Relaxed structures from a DFT study of these cases:
- solid Ta(iPr-amd)(C5Me5)(NtBu); molecular crystal
- gaseous Ta(iPr-amd)(C5Me5)(NtBu)

They can include metastable forms, forms that only their symmetry keeps from distorting, and reference structures, such as a clean host or a free molecule. Many lattices were held, and may come from another functional.

The crystal (TaC22H41N3, net moment 4 μB), relaxed in rev-vdW-DF2 with the lattice free:
{"group": "P2_12_12_1", "cell": {"a": 9.036, "b": 14.744, "c": 17.514}, "sites": [["C", "4a", 0.0443, 0.9187, 0.7155], ["C", "4a", 0.0548, 0.0113, 0.1987], ["C", "4a", 0.0568, 0.8356, 0.1832], ["C", "4a", 0.0932, 0.1265, 0.7077], ["C", "4a", 0.106, 0.5273, 0.3175], ["C", "4a", 0.1188, 0.0164, 0.0196], ["C", "4a", 0.1285, 0.9247, 0.2007], ["C", "4a", 0.1329, 0.8101, 0.4793], ["C", "4a", 0.1404, 0.1798, 0.1889], ["C", "4a", 0.1656, 0.0813, 0.2055], ["C", "4a", 0.1705, 0.502, 0.0088], ["C", "4a", 0.1726, 0.1708, 0.492], ["C", "4a", 0.1781, 0.0119, 0.9398], ["C", "4a", 0.1818, 0.5102, 0.0964], ["C", "4a", 0.1856, 0.7718, 0.8784], ["C", "4a", 0.1931, 0.963, 0.7103], ["C", "4a", 0.1947, 0.8457, 0.9391], ["C", "4a", 0.2089, 0.2473, 0.8712], ["C", "4a", 0.2157, 0.0582, 0.7073], ["C", "4a", 0.2214, 0.5677, 0.6273], ["C", "4a", 0.2245, 0.1754, 0.9332], ["C", "4a", 0.247, 0.3977, 0.616], ["H", "4a", 0.0175, 0.1143, 0.6593], ["H", "4a", 0.0188, 0.4429, 0.7346], ["H", "4a", 0.0229, 0.4337, 0.8357], ["H", "4a", 0.0262, 0.1227, 0.7603], ["H", "4a", 0.0311, 0.2026, 0.2084], ["H", "4a", 0.0361, 0.817, 0.4413], ["H", "4a", 0.0458, 0.8254, 0.1207], ["H", "4a", 0.0473, 0.0761, 0.0271], ["H", "4a", 0.0538, 0.8446, 0.7201], ["H", "4a", 0.0548, 0.9555, 0.034], ["H", "4a", 0.0551, 0.3314, 0.2924], ["H", "4a", 0.0696, 0.1667, 0.4584], ["H", "4a", 0.0879, 0.7814, 0.8418], ["H", "4a", 0.0918, 0.8425, 0.9735], ["H", "4a", 0.0973, 0.5552, 0.9858], ["H", "4a", 0.1019, 0.2409, 0.8418], ["H", "4a", 0.1081, 0.565, 0.6038], ["H", "4a", 0.1211, 0.7778, 0.2052], ["H", "4a", 0.1218, 0.8604, 0.5255], ["H", "4a", 0.1244, 0.4355, 0.9927], ["H", "4a", 0.1247, 0.5434, 0.3783], ["H", "4a", 0.1292, 0.1832, 0.9724], ["H", "4a", 0.1322, 0.7418, 0.5052], ["H", "4a", 0.1346, 0.3922, 0.5916], ["H", "4a", 0.1354, 0.1962, 0.7023], ["H", "4a", 0.1453, 0.1924, 0.1265], ["H", "4a", 0.1497, 0.5845, 0.284], ["H", "4a", 0.1669, 0.1197, 0.5378], ["H", "4a", 0.1733, 0.4673, 0.3038], ["H", "4a", 0.1792, 0.7042, 0.9052], ["H", "4a", 0.1796, 0.2383, 0.5188], ["H", "4a", 0.1843, 0.6579, 0.0935], ["H", "4a", 0.202, 0.7605, 0.3286], ["H", "4a", 0.2096, 0.0219, 0.0614], ["H", "4a", 0.2139, 0.5637, 0.69], ["H", "4a", 0.2146, 0.2257, 0.3424], ["H", "4a", 0.2164, 0.3158, 0.896], ["H", "4a", 0.2195, 0.4906, 0.4822], ["H", "4a", 0.2243, 0.2237, 0.2155], ["H", "4a", 0.2286, 0.3664, 0.1124], ["H", "4a", 0.2386, 0.3891, 0.6784], ["N", "4a", 0.0363, 0.505, 0.129], ["N", "4a", 0.2036, 0.9344, 0.9018], ["N", "4a", 0.2191, 0.0848, 0.8991], ["Ta", "4a", 0.1417, 0.9985, 0.3242]]}

A free molecule (22 C, 41 H, 3 N and 1 Ta atoms, net moment 1 μB), relaxed in rev-vdW-DF2:
67
pbc="F F F"
H 3.143 -0.551 -1.223
H 4.429 -1.7 -0.756
H 4.031 -0.324 0.31
H 1.303 -3.67 -0.136
H 2.866 -3.645 -0.999
H 1.547 -2.531 -1.482
H -2.676 0.801 2.181
H -3.351 -0.127 3.548
H -1.801 0.737 3.737
H -2.086 -2.831 1.284
H -3.508 -2.22 2.174
H -2.873 -1.329 0.753
H -0.484 0.101 -3.969
H -1.133 -1.439 -4.606
H 0.348 -1.433 -3.601
H -2.726 0.623 -2.892
H -3.412 -0.915 -3.491
H -3.456 -0.53 -1.744
H -2.31 -2.753 -1.271
H -0.733 -3.122 -2.017
H -2.214 -3.111 -3.02
H 0.442 -2.672 3.553
H 1.717 -3.241 2.444
H 0.005 -3.584 2.096
H -1.674 2.584 -2.293
H -0.129 2.239 -3.095
H -0.483 3.886 -2.522
H 2.732 3.237 -2.091
H 2.133 1.677 -2.696
H 3.394 1.719 -1.45
H -2.092 4.216 0.385
H -2.732 2.661 -0.188
H -2.403 2.902 1.538
H 3.136 2.935 2.047
H 3.763 1.925 0.729
H 2.905 1.174 2.094
H 0.815 3.45 3.201
H -0.833 2.796 3.092
H 0.544 1.701 3.349
H 3.065 -2.432 1.189
H -1.413 -1.691 3.43
N -0.8 -0.518 -1.352
N 1.477 -1.1 0.831
N -0.456 -0.702 1.842
C 3.608 -1.074 -0.373
C 2.042 -3.016 -0.625
C -2.419 0.158 3.037
C -2.593 -1.921 1.639
C -0.639 -0.965 -3.741
C -2.855 -0.445 -2.663
C -1.699 -2.621 -2.177
C 0.702 -2.83 2.497
C -0.598 2.812 -2.282
C 2.47 2.205 -1.792
C -2.034 3.121 0.527
C 2.921 2.05 1.423
C 0.213 2.608 2.816
C 2.567 -1.938 0.331
C -1.681 -1.084 2.545
C -1.485 -1.121 -2.463
C 0.585 -1.538 1.73
C 0.02 2.499 -0.954
C 1.414 2.216 -0.726
C -0.629 2.634 0.326
C 1.624 2.226 0.695
C 0.382 2.481 1.334
Ta 0.061 0.347 -0.018
